First-principles data

crystal, space group, system, theory, remark, result
amorphous SiO2 with 4.1 F per nm², -, "Mo(CO)6 adsorbed, 1.45 nm² cell, gas at 10 Pa", transition-state theory on r2SCAN+rVV10, not checked against measurements; one patch of a glass that a learned potential made; the slab has a lower form, "log10 θ_mol,eq (fractional, non-reactive) at 250 °C -7.8"
interstitial O in amorphous In-Ga-Zn oxide (In:Ga:Zn = 3:1:2), -, "at a site where it rests at charge 0 as a peroxide ion, with O bonded to In at 2.15 Å, In at 2.17 Å, and O bonded to Zn at 2.00 Å, In at 2.26 Å", r2SCAN, "a learned potential made the glass; not checked against measurements, and a related check on crystals missed; one site in one model", ε(2−/0) − E_v 0.47 eV
"HfCp2Me2 adsorbed on Si(100)-(2×1), with one Cl on each dimer atom", -, "coverage 0.85 per nm², intact", HSE06-D3//r2SCAN+rVV10, "not checked against measurements; at best metastable, as a reacted form is lower in r2SCAN+rVV10", adsorption energy (negative if bound) -0.57 eV
amorphous Ga-Zn oxide (Ga:Zn = 1:2), -, "Ga atom (neighbours O at 1.83, 1.85 and 1.88 Å; nearest metal Zn at 2.68 Å; 3.48 Å from the defect) with the most spin in its sphere at an O vacancy holding one H (charge 0; as H on metal; the missing O was bonded to 2 Ga and 2 Zn; nearest metals Ga at 1.8 Å, Zn at 2.6 Å, Zn at 2.8 Å, Zn at 3.3 Å and Ga at 3.4 Å)", HSE06 on r2SCAN geometries, a learned potential made the glass; this form is never the stable one in HSE06, integrated s spin density within the atom's PAW sphere 0.082 electrons; p spin population ρ_p inside the atom's PAW sphere 0.111 electrons; local d spin magnetization in the PAW sphere 0.014 electrons
amorphous In-Zn mixed oxide with a molar In-to-Zn ratio of 1:2, -, "O vacancy (charge +1; the missing O was bonded to 1 In and 2 Zn; nearest metals Zn at 1.9 Å, In at 2.0 Å, Zn at 2.9 Å, Zn at 3.3 Å and Zn at 3.4 Å)", HSE06, not checked against measurements; a learned potential made the glass; it may ionize in a larger cell, excess energy over the mean of the next higher and next lower charge states (positive means never the ground state) 0.67 eV
"Ge_Ni in NiSi2(111) (Si-terminated, site depth 3.8 Å)", -, -, rev-vdW-DF2, this method missed its lab check on pure metals, substitution energy of Ge for Ni relative to solid Ge and ferromagnetic bulk Ni 3.73 eV
CO adsorbed on Ru(10-15), -, -, rev-vdW-DF2, -, zero-point energy change on adsorption (ΔZPE) 0.04 eV; total net Bader charge summed over the adsorbate atoms -0.82 e; Δφ on adsorption at 1.35 nm² per adsorbate 0.08 eV; top harmonic vibrational frequency of the adsorbed species 1131 1/cm
a Si dangling bond (backed by two O and one Si) near the interface of SiO2 on Si(110), -, "1.4 Å into the amorphous SiO2 from interface 1, total charge 0, reaction: Si• + H2 → Si-H + H", r2SCAN + transition-state theory with a kT/h prefactor, "one path at one site in one model; the released atom ends up bonded, not free; the same calculation in HSE06 missed its lab check", "order of magnitude, log10(k/s⁻¹), of the forward rate with zero-point vibrational energy correction at 125 °C 3.9; order of magnitude, log10(k/s⁻¹), of the forward rate with zero-point vibrational energy correction at 400 °C 7.8; base-10 logarithm of the reverse rate constant (s⁻¹) including zero-point energy at 125 °C 4.5; base-10 logarithm of the reverse rate constant (s⁻¹) including zero-point energy at 400 °C 8.2"
Ni2Al3, P-3m1, off-center F on Ni's site, PBEsol, not checked against measurements, "E_f − E_f,min for F sites, Ni-rich limit bounded by zero native defect formation energy 0.00 eV; E_f − E_f,min for F sites, Al-rich limit bounded by zero native defect formation energy 0.00 eV; ΔE_f relative to the most stable F site (midpoint chemical potentials) 0.00 eV"
the reaction Al(N(CH3)2)2(CH3O)* → Al(N(CH3)2)(CH3O)* + N(CH3)2* on Al-terminated Al3Ta(110), -, -, RPBE//rev-vdW-DF2, this method puts whole depositions too far uphill, ΔE_rxn (species adsorbed separately) 0.27 eV
porous OSG low-k dielectric (SiCOH) with Si:CH3 = 3:2 (represented by Si27C18O45H54), -, "one H2O molecule, at the migration bottleneck of one glass model, centred 2.62 Å from the nearest atom before gas insertion, tightest contact 2.50 Å from guest H to host H", rev-vdW-DF2 on r2SCAN+rVV10 geometries, "the same calculation in r2SCAN+rVV10 missed its lab check on average over such films; the glass is a bond-switching model; one of the path's saddles is unconfirmed, so the barrier may be too low", "permeation barrier (highest point on the lowest-barrier path through the glass, relative to the free gas) -0.25 eV; migration barrier from the lowest-energy site to the highest saddle point on the most favorable path through the glass 0.22 eV"
supported Ni_2 cluster on a single layer of WSe2, -, unreacted with the surface, r2SCAN+rVV10, this method missed its lab check; an atom lies within the surface; the flat form isn't level, energy of the heaped or upright form less the flat-lying form 0.81 eV
amorphous InGaZnO4 quenched at 3 K/ps, -, "Zn atom (bonded to 4 O at 1.97 to 2.06 Å), quenched structure 4, no defects", r2SCAN with semicore states, such values missed their lab check; a learned potential made the glass, C_Q(⁶⁷Zn) 25.4 MHz
amorphous In-Ga-Zn-O (In:Ga:Zn = 2:1:1), -, "Ga atom (bonded to 4 O; 3.89 Å from the defect) at an O vacancy holding one H (charge -1; as H on metal; the missing O was bonded to 1 In, 1 Ga and 1 Zn; nearest metals In at 2.2 Å, In at 2.6 Å, Ga at 3.3 Å, Zn at 3.6 Å and Ga at 3.8 Å)", HSE06 on r2SCAN geometries, "such values missed their lab check; a learned potential made the glass; it may ionize in a larger cell; metals trap two of the electrons, and in HSE06 such forms are almost never as stable as charge +1; includes a lasting rearrangement of the glass", C_Q (e²qQ/h) of ⁷¹Ga -20.3 MHz
amorphous In-Ga-Zn-O (In:Ga:Zn = 2:3:1), -, "O atom (bonded to 3 In; 3.62 Å from the defect) at interstitial H (charge -1; as H on metal; nearest metals In at 1.8 Å, Ga at 1.8 Å, Zn at 2.8 Å, Ga at 3.0 Å and In at 3.1 Å)", HSE06 on r2SCAN geometries, such values missed their lab check; a learned potential made the glass; usually not the lowest form at this charge, electric quadrupole coupling constant C_Q of the O-17 nucleus 5.83 MHz
(0001) face of beta-Si3N4 carrying 6.0 NH2 and 6.0 NH groups per square nanometer, -, "etch step (*N)2(*NH)SiF + HF(g) → (*N)2SiF2···*NH2 (HF adding across the Si-N back bond (to *NH); biaxially strained by +2%), lateral cell size: 1.56 nm²", transition-state theory on HSE06-D3(BJ)//r2SCAN+rVV10, r2SCAN+rVV10 missed its lab check on barriers, log10(r/s⁻¹) for barrier crossing per vacant site from the gas at 1 Torr and 25 °C -10.2; log10(r/s⁻¹) for barrier crossing per vacant site from the gas at 1 Torr and 250 °C -4.9; log10(r/s⁻¹) for barrier crossing per vacant site from the gas at 1 Torr and 600 °C -2.0; log10(k/s⁻¹) for barrier crossing from the adsorbed state at 25 °C -8.0; log10(k/s⁻¹) for barrier crossing from the adsorbed state at 250 °C 0.3; log10(k/s⁻¹) for barrier crossing from the adsorbed state at 600 °C 4.7
sapphire (Al2O3), -, "point defect Au_i, μ_tot(q = +1) = 0 μB, μ_tot(q = 0) = 1 μB, q = +1 in a metastable atomic configuration", HSE06, "one charge is never the lowest (negative U); from an extrapolated curve; such barriers missed their lab check, and real ones can be far lower", classical electron capture barrier at charge +1 from the configuration coordinate diagram 0.25 eV
the aqueous equilibrium [NiF(H2O)5]⁺ + F⁻ ⇌ [NiF2(H2O)4] + H2O, -, -, ωB97M-V/SMD//B3LYP-D4 with no outer waters, this method missed its lab check; the method's mean absolute error on like measurements is 8.1 log units, log K for binding at 25 °C 10.4; standard Gibbs free energy of reaction at 25 °C -59.4 kJ mol⁻¹
"SiH3/H/Si0.5Ge0.5(100)-(2×1) with 1 ML H, i.e. one H per surface dimer atom", -, "coverage 0.82 per nm², reacted: SiH4 (with H from the surface, unbound)", HSE06-D3//r2SCAN+rVV10, not checked against measurements; one random arrangement of the alloy; other products may be lower, reactive adsorption energy relative to the gas-phase molecule (negative = exothermic) -1.18 eV
"free-standing ZrO2 slab (parent phase: polar orthorhombic Pca21, orientation: (001), cation layers: 6)", -, "polar axis c, with 2 × (O added as a peroxide) on each face per 27 Å² cell, faces named by its polarization as cut", PBEsol on r2SCAN+rVV10 geometries, "not checked against measurements; the film left that phase as it relaxed, and what it became depends on the search; rough, as the bare film leaves this phase", reaction energy per O added to the bare film as a peroxide from O2 (negative if favourable) -0.006 eV
"free-standing HfO2 slab (parent phase: polar orthorhombic Pca21, orientation: (011), cation layers: 8)", -, "polar c axis, 3 O adsorbed as peroxide per 37 Å² cell on each surface", r2SCAN+rVV10, not checked against measurements, mean QTAIM charge of the cations in cation plane 7 from the surface at the positive end of the polarization 2.66 e; mean QTAIM charge of the cations in cation plane 8 from the surface at the positive end of the polarization 2.60 e
"W(CO)6 adsorbed on hydroxylated wurtzite ZnO(10-10), with 3.0 terminal OH, 3.0 bridging OH and 3.0 H2O per nm²", -, "coverage 0.75 per nm², intact", HSE06-D3//r2SCAN+rVV10, not checked against measurements, adsorption energy (negative if bound) -0.60 eV
Sc4NCl6, Pbam, r2SCAN-optimized geometry with lattice parameters c < a < b, HSE06, -, average Fermi velocity 3.94 ×10⁵ m/s
monoclinic P21/c Hf0.5Zr0.5O2 (001) film sandwiched between short-circuited Ru(0001) electrodes, -, "8 cation planes thick, ordered alloy, clamped to the polar phase's lattice, twofold axis a along the polar phase's long axis, hcp Ru strained to fit the film, abrupt single-domain model", r2SCAN+rVV10, not checked against measurements; the electrode is strained by up to 5.9%, abs(E_z) in the film 0.0 MV/cm
Rh, Fm-3m, "Cl trapped at a vacancy, vacancies in thermal equilibrium, HCl and H2 partial pressures of 1 bar each, neglecting compound formation", r2SCAN, not checked against measurements, log10 of the chlorine solubility (atoms per host atom) at 100 °C -53.2; log10 of the chlorine solubility (atoms per host atom) at 400 °C -31.0; log10 of the chlorine solubility (atoms per host atom) at 800 °C -20.6
electron-impact fragmentation of Zr(O)H2 gas into the cation Zr(O)H⁺ and the atomic anion H⁻, -, -, B2GP-PLYP-D3(BJ)//ωB97X-D3(BJ), not checked against measurements, thermochemical reaction threshold ΔE(0 K) 9.34 eV
amorphous In-Ga-Zn-O (In:Ga:Zn = 1:1:2), -, "O atom (bonded to 1 In and 2 Ga at 1.86 to 2.20 Å), quenched structure 2, no defects", r2SCAN with semicore states, such values missed their lab check; a learned potential made the glass, electric quadrupole coupling constant C_Q of the O-17 nucleus 4.13 MHz
gas-phase reaction GeCl3(OSiH3) → GeCl2(OSiH3) + Cl, -, -, PBE0-D3(BJ), -, bond dissociation energy at 298 K (as an enthalpy) 372.9 kJ mol⁻¹; entropy of reaction at 298 K and 1 bar 135 J/(mol K)
gaseous Ta(OMe)4, -, name: tetramethoxotantalum, PBE0-D3(BJ)//ωB97X-D3(BJ), not checked against measurements, ionisation energy (vertical) 6.46 eV; adiabatic ionisation potential (AIP) 4.46 eV; electron affinity at the fixed neutral geometry 0.22 eV; AEA 0.55 eV; VDE of the anion 0.97 eV
zinc-blende AlAs, F-43m, "C on As's site next to a vacancy of As, in its lowest form at each charge", DD-r2SCAN, not checked against measurements, "relaxation volume ΔV_rel of the 0 charge state -39.5 Å³; lowest (most negative or least positive) strain derivative of the formation energy among defect orientations, (001) biaxial tension, q = 0 160 meV/%; upper bound over defect orientations of the formation energy change per unit tensile biaxial strain in the (001) plane, defect charge 0 223 meV/%; strain derivative of the defect formation energy for uniaxial stress along [110] (tensile strain positive), charge state 0, minimum over defect orientations 38 meV/%; maximum ∂E_form/∂ε over orientations, uniaxial tension along [110] with lateral relaxation, charge state 0 136 meV/%"
monoclinic P21/c HfO2 with 3.12% cation-site Ba doping and 1.56% of O sites vacant for charge compensation, -, "zero stress, one Hf31BaO63 special quasirandom structure (SQS)", HSE06 on r2SCAN+rVV10 geometries, not checked against measurements, ΔE vs. Pca2_1 -52.6 meV per formula unit
aqueous [Hf(C2H5NO2)(OH)2(H2O)3]²⁺, -, "distorted pentagonal bipyramidal, singlet, ligand bound by 2 carboxyl O, protonated at amine N; ligand, in any protonation state: glycinate", ωB97M-V/SMD//B3LYP-D4 with no outer waters, -, Hf charge in Knizia's intrinsic atomic orbital scheme 1.73 e; intrinsic atomic orbital charge on the glycinate ligand 0.42 e; ⟨q_IAO⟩ of the OH ligands -0.40 e; IAO group charge averaged over the water ligands 0.22 e; partial charge on the most positive H atom from intrinsic atomic orbital analysis 0.449 e